DFT results

crystal & symmetry & method & net magnetic moment μ [Bohr magnetons per atom] \\
\hline
BaBi2Sb & P4/mmm & DFT (PBEsol) & 0.00 \\